DFT results

Si(100)-(2×1) with two H atoms per dimer, one at each end, C atom (in C3H7Cl2Si; bonded to 3 H and C) of the adsorbed product of the step Si-H* + Si(nPr)Cl3 → Si-Si(nPr)Cl2* + HCl, 0.85 nm⁻² coverage / PBEsol ΔSCF on r2SCAN+rVV10 geometries (remark: not checked against measurements; the product may have lower forms) / core-level C 1s binding-energy shift (relative to C bonded to 3 H and C in gaseous Si(nPr)Cl3): -1.48 eV
pristine TiN(100), C atom (bonded to 3 C and Ru; one of 2 alike) of intact adsorbed tricarbonyl(2,3-dimethylbutadiene)ruthenium, 0.86 nm⁻² coverage / PBEsol ΔSCF on r2SCAN+rVV10 geometries (remark: not checked against measurements; a charge-transfer final state, so the main line may lie higher) / core-level C 1s binding-energy shift (relative to C bonded to 3 C and Ru in gaseous Ru(dmbd)(CO)3, after adding the adsorbate-free surface's work function): -2.76 eV
bare W(110) surface, C atom (in C5MoO5; bonded to O and Mo, and to 3 W of the surface; one of 2 alike) of reacted Mo(CO)6 (split into C5MoO5 (on W) and CO (on W)), 0.88 nm⁻² coverage / r2SCAN ΔSCF on r2SCAN+rVV10 geometries (remark: not checked against measurements; other products may be lower) / core-level C 1s binding-energy shift (relative to C bonded to O and Mo in gaseous hexacarbonylmolybdenum, after adding the adsorbate-free surface's work function): -4.12 eV / initial-state part of the C 1s shift (relative to C bonded to O and Mo in gaseous hexacarbonylmolybdenum, after adding the adsorbate-free surface's work function): -0.56 eV / final-state (screening) part of the C 1s shift (relative to C bonded to O and Mo in gaseous hexacarbonylmolybdenum, after adding the adsorbate-free surface's work function): -3.56 eV
amorphous InGaZnO4 surface with OH at an areal density of 6.9 nm⁻², C atom (in C3H8AlO2; bonded to 3 H and C; one of 2 alike) of the adsorbed product of the step O-AlMe(OiPr)* + H2O → O-Al(OH)(OiPr)* + CH4 (earlier: AlMe2(OiPr) monomer binds at O-H and loses Me as CH4), 0.86 nm⁻² coverage / PBEsol ΔSCF on r2SCAN+rVV10 geometries (remark: not checked against measurements; one small patch, and a learned potential made the glass; the surface is metastable, as it has a lower form; the product may have lower forms) / core-level C 1s binding-energy shift (relative to C bonded to 3 H and C in gaseous AlMe2(OiPr)): -0.64 eV
hydroxylated monoclinic HfO2(-111), with 2.3 terminal OH and 2.3 bridging OH per nm², C atom (in C6H17HfN2O; bonded to 3 H and N; one of 2 alike) of the adsorbed product of the step O-Hf(NEtMe)3* + H2O → O-Hf(NEtMe)2(OH)* + HNEtMe (earlier: Hf(NEtMe)4 binds at O-H and loses NEtMe as HNEtMe), coverage 0.76 per nm² / PBEsol ΔSCF on r2SCAN+rVV10 geometries (remark: not checked against measurements; the product may have lower forms) / core-level C 1s binding-energy shift (relative to C bonded to 3 H and N in gaseous Hf(NEtMe)4): 0.01 eV
bare Ir(111) surface, C atom (in CH3N; bonded to 3 H and N) of the adsorbed product of the step NMe2* → NMe* + CH3* (earlier: NMe2 is adsorbed alone), 0.98 nm⁻² coverage / r2SCAN ΔSCF on r2SCAN+rVV10 geometries (remark: not checked against measurements; the product may have lower forms) / core-level C 1s binding-energy shift (relative to C bonded to 3 H and N in gaseous HNMe2, after adding the adsorbate-free surface's work function): -0.86 eV / initial-state part of the C 1s shift (relative to C bonded to 3 H and N in gaseous HNMe2, after adding the adsorbate-free surface's work function): 1.71 eV / final-state (screening) part of the C 1s shift (relative to C bonded to 3 H and N in gaseous HNMe2, after adding the adsorbate-free surface's work function): -2.57 eV
C (carbon) in Fd-3m, #227, Se on a lattice site, charge 0, atom: C with 4 C at 1.53 to 1.55 Å, 2.7 Å from the defect / HSE06 ΔSCF on r2SCAN geometries (remark: such values missed their lab check) / core-level C 1s binding-energy shift (relative to the perfect crystal): 0.30 eV
non-crystalline Si3N4 functionalized with NH2 at 4.3 groups/nm² and NH at 4.3 groups/nm², C atom (bonded to 3 H and N; one of 6 alike) of intact adsorbed ZrCp(NMe2)3, 0.86 nm⁻² coverage / PBEsol ΔSCF on r2SCAN+rVV10 geometries (remark: not checked against measurements; one small patch, and a learned potential made the glass; the surface is metastable, as it has a lower form; partly dissociated, with a bond stretched by over 18%; a bond of the surface opens) / core-level C 1s binding-energy shift (relative to C bonded to 3 H and N in gaseous ZrCp(NMe2)3): -0.76 eV
hydroxylated (-111) face of monoclinic-phase ZrO2 bearing 4.5 bridging OH groups per square nanometer, C atom (in C6H18HfN3; bonded to 3 H and N; one of 6 alike) of the adsorbed product of the step O-H* + Hf(NMe2)4 → O-Hf(NMe2)3* + HNMe2, 0.75 nm⁻² coverage / r2SCAN ΔSCF on r2SCAN+rVV10 geometries (remark: not checked against measurements; the product may have lower forms) / core-level C 1s binding-energy shift (relative to C bonded to 3 H and N in gaseous Hf(NMe2)4): -0.91 eV / initial-state part of the C 1s shift (relative to C bonded to 3 H and N in gaseous Hf(NMe2)4): 0.26 eV / final-state (screening) part of the C 1s shift (relative to C bonded to 3 H and N in gaseous Hf(NMe2)4): -1.17 eV
pristine RuAl(110), C atom (in C11H22HfN3; bonded to H and 2 C) of reacted HfCp(NMe2)3 (split into C11H22HfN3 (on Al and Ru) and H (on Ru)), 1.00 nm⁻² coverage / PBEsol ΔSCF on r2SCAN+rVV10 geometries (remark: not checked against measurements; other products may be lower) / core-level C 1s binding-energy shift (relative to C bonded to H, 2 C and Hf in gaseous HfCp(NMe2)3, after adding the adsorbate-free surface's work function): -1.30 eV
β-Ga2O3 in C2/m, C on O's site next to Ge on Ga's site, charge -1, on the O site with 4 Ga at 1.87 to 2.07 Å and the Ga site with 4 O at 1.84 to 1.87 Å, atom: C with 1 Ge at 1.82 Å and 3 Ga at 1.95 to 1.98 Å, part of the defect / HSE06 ΔSCF on r2SCAN geometries (remark: such values missed their lab check) / core-level C 1s binding-energy shift (relative to interstitial C at charge +4): -11.64 eV
α-cristobalite SiO2(101) surface with 4.9 single silanol groups per nm², C atom (in C6H20HfN3O3Zr; bonded to 3 H and N; one of 6 alike) of the adsorbed product of the step Zr-O-H* + Hf(NMe2)4 → Zr-O-Hf(NMe2)3* + HNMe2 (earlier: ZrCl4 binds at O-H and loses Cl as HCl, then H2O replaces the grafted group's Cl with OH, releasing HCl (three times)), 0.61 nm⁻² coverage / r2SCAN ΔSCF on r2SCAN+rVV10 geometries (remark: not checked against measurements; the product may have lower forms) / core-level C 1s binding-energy shift (relative to C bonded to 3 H and N in gaseous Hf(NMe2)4): -0.24 eV / initial-state part of the C 1s shift (relative to C bonded to 3 H and N in gaseous Hf(NMe2)4): 0.40 eV / final-state (screening) part of the C 1s shift (relative to C bonded to 3 H and N in gaseous Hf(NMe2)4): -0.64 eV
4H-SiC with SiO2 films on its polar faces, C atom (bonded to 1 H at 1.08 Å and 3 Si at 1.86 to 1.87 Å; bonded to the added H; 0.8 Å into the 4H-SiC from the interface at the C face (000-1) of 4H-SiC) at interstitial H (charge 0; spin moment 1 μB; 0.3 Å into the amorphous SiO2 from the interface at the C face (000-1) of 4H-SiC) in a stack / PBEsol ΔSCF on HSE06 geometries (remark: atoms' shifts narrowly missed their lab check; one small model of the interface; the mean of any spin-split line) / core-level C 1s binding-energy shift (relative to the mean line inside the 4H-SiC without the defect): 0.00 eV
bare Cu(111) surface, C atom (bonded to 2 H, C and Al; one of 2 alike) of intact adsorbed AlEt3, 1.14 nm⁻² coverage / RPBE ΔSCF on r2SCAN+rVV10 geometries (remark: not checked against measurements) / core-level C 1s binding-energy shift (relative to C bonded to 2 H, C and Al in gaseous AlEt3, after adding the adsorbate-free surface's work function): -1.62 eV
distorted form of the adsorbate-free c-TaN(100) surface, C atom (bonded to 3 H and Si, and to Ta of the surface) of intact adsorbed SiMe2(NMe2)2, 0.65 nm⁻² coverage / r2SCAN ΔSCF on r2SCAN+rVV10 geometries (remark: not checked against measurements; the thin slab distorts; the surface is metastable, as it has a lower form; partly dissociated, with a bond stretched by over 18%; the slab is probably too thin, so it may be 0.4 eV off) / core-level C 1s binding-energy shift (relative to C bonded to 3 H and Si in gaseous SiMe2(NMe2)2, after adding the adsorbate-free surface's work function): -0.93 eV / initial-state part of the C 1s shift (relative to C bonded to 3 H and Si in gaseous SiMe2(NMe2)2, after adding the adsorbate-free surface's work function): 1.28 eV / final-state (screening) part of the C 1s shift (relative to C bonded to 3 H and Si in gaseous SiMe2(NMe2)2, after adding the adsorbate-free surface's work function): -2.21 eV
amorphous Al2O3 with 7.2 F per nm², C atom (bonded to 3 H and C) of intact adsorbed EtOH, coverage 0.90 per nm² / r2SCAN ΔSCF on r2SCAN+rVV10 geometries (remark: not checked against measurements; one small patch, and a learned potential made the glass; the surface is metastable, as it has a lower form) / core-level C 1s binding-energy shift (relative to C bonded to 3 H and C in gaseous EtOH): 0.85 eV / initial-state part of the C 1s shift (relative to C bonded to 3 H and C in gaseous EtOH): 1.69 eV / final-state (screening) part of the C 1s shift (relative to C bonded to 3 H and C in gaseous EtOH): -0.84 eV
Ru(0001) slab with H adatoms in threefold fcc sites at full monolayer coverage, C atom (in C4H9O; bonded to 2 H, O and C) of reacted butanal (turned into C4H9O (with H from the slab, on Ru)), 0.99 nm⁻² coverage / RPBE ΔSCF on r2SCAN+rVV10 geometries (remark: not checked against measurements; other products may be lower) / core-level C 1s binding-energy shift (relative to C bonded to H, O and C in gaseous butanal, after adding the adsorbate-free surface's work function): -2.74 eV
bare C54-TiSi2(001), C atom (bonded to 3 F and C) of intact adsorbed CF3COOH, coverage 0.64 per nm² / PBEsol ΔSCF on r2SCAN+rVV10 geometries (remark: not checked against measurements; the thin slab distorts; the surface is metastable, as it has a lower form) / core-level C 1s binding-energy shift (relative to C bonded to 3 F and C in gaseous CF3COOH, after adding the adsorbate-free surface's work function): -2.85 eV
clean NiSi(010) (Pnma setting, b the shortest axis), C atom (bonded to H and 2 C; one of 2 alike) of intact adsorbed MgCp2, 0.89 nm⁻² coverage / RPBE ΔSCF on r2SCAN+rVV10 geometries (remark: not checked against measurements; the thin slab distorts; the surface is metastable, as it has a lower form; partly dissociated, with a bond stretched by over 18%; at best metastable, as a reacted form is lower) / core-level C 1s binding-energy shift (relative to C bonded to H, 2 C and Mg in gaseous MgCp2, after adding the adsorbate-free surface's work function): -1.02 eV
Si0.5Ge0.5(100)(2×1) surface with one hydrogen atom bonded to each end of every dimer, C atom (in C2H5Zn; bonded to 2 H, C and Zn) of reacted ZnEt2 (split into C2H5Zn (on Ge) and C2H5 (on Si)), 0.82 nm⁻² coverage / HSE06 ΔSCF on r2SCAN+rVV10 geometries (remark: not checked against measurements; one random arrangement of the alloy; other products may be lower; a charge-transfer final state, so the main line may lie higher) / core-level C 1s binding-energy shift (relative to C bonded to 2 H, C and Zn in gaseous ZnEt2): -0.88 eV
4H-carborundum, complex formed by a H interstitial defect and a H interstitial defect, 4H polytype, charge 0, atom: C with 4 Si at 1.87 to 1.92 Å, 2.0 Å from the defect / r2SCAN ΔSCF (remark: such values missed their lab check) / core-level C 1s binding-energy shift (relative to the same site in the perfect crystal): 0.06 eV / core-level C 1s binding-energy shift (relative to the mean over C's sites in the perfect crystal): 0.03 eV / initial-state part of the C 1s shift (relative to the same site in the perfect crystal): 0.12 eV / final-state (screening) part of the C 1s shift (relative to the same site in the perfect crystal): -0.06 eV
bare Co(0001) surface, C atom (bonded to H and 2 O) of intact adsorbed HCOOH, 1.19 nm⁻² coverage / RPBE ΔSCF on r2SCAN+rVV10 geometries (remark: not checked against measurements) / core-level C 1s binding-energy shift (relative to C bonded to H and 2 O in gaseous HCOOH, after adding the adsorbate-free surface's work function): -3.42 eV
p(2×1)-O/Mo(110) (0.5 ML, threefold hollow), C atom (in CH3; bonded to 3 H, and to 3 Mo of the surface) of reacted InMe3 (split into CH3In (on Mo) and 2 × CH3 (on Mo)), 0.89 nm⁻² coverage / PBEsol ΔSCF on r2SCAN+rVV10 geometries (remark: not checked against measurements; other products may be lower) / core-level C 1s binding-energy shift (relative to C bonded to 3 H and In in gaseous InMe3, after adding the adsorbate-free surface's work function): -0.23 eV
bare MgO(100), C atom (bonded to 3 H and Al; one of 2 alike) of intact adsorbed AlMe2Cl, coverage 0.71 per nm² / r2SCAN ΔSCF on r2SCAN+rVV10 geometries (remark: not checked against measurements) / core-level C 1s binding-energy shift (relative to C bonded to 3 H and Al in gaseous AlMe2Cl): -2.03 eV / initial-state part of the C 1s shift (relative to C bonded to 3 H and Al in gaseous AlMe2Cl): -1.02 eV / final-state (screening) part of the C 1s shift (relative to C bonded to 3 H and Al in gaseous AlMe2Cl): -1.01 eV
bare Rh(111) surface, C atom (bonded to 3 H and Si; C-Si 1.87 Å; one of 3 alike) of intact adsorbed SiMe4, 1.01 nm⁻² coverage / r2SCAN ΔSCF on r2SCAN+rVV10 geometries (remark: not checked against measurements; the hole is probably overscreened in this small cell; a charge-transfer final state, so the main line may lie higher) / core-level C 1s binding-energy shift (relative to C bonded to 3 H and Si in gaseous SiMe4, after adding the adsorbate-free surface's work function): -0.09 eV / final-state (screening) part of the C 1s shift (relative to C bonded to 3 H and Si in gaseous SiMe4, after adding the adsorbate-free surface's work function): -0.98 eV
clean Ge(100)-p(2×2) with buckled dimers, C atom (in CH3; bonded to 3 H, and to Ge of the surface) of reacted InMe3 (split into C2H6In (on Ge) and CH3 (on Ge)), 0.78 nm⁻² coverage / r2SCAN ΔSCF on r2SCAN+rVV10 geometries (remark: not checked against measurements; other products may be lower) / core-level C 1s binding-energy shift (relative to C bonded to 3 H and In in gaseous InMe3): -0.76 eV / initial-state part of the C 1s shift (relative to C bonded to 3 H and In in gaseous InMe3): 1.04 eV / final-state (screening) part of the C 1s shift (relative to C bonded to 3 H and In in gaseous InMe3): -1.80 eV